## indium in place of an copper atom in amorphous Cu$_{50}$Zr$_{50}$, mean over sites
PBEsol on r2SCAN geometries results
remark: not checked against measurements; a learned potential made the glass; only 1 site gave a value; sites were chosen for an easy hop of the host's atom
vacancy binding energy, E$_{b}$, with a neighbouring Cu vacancy (positive if attractive): 0.53 eV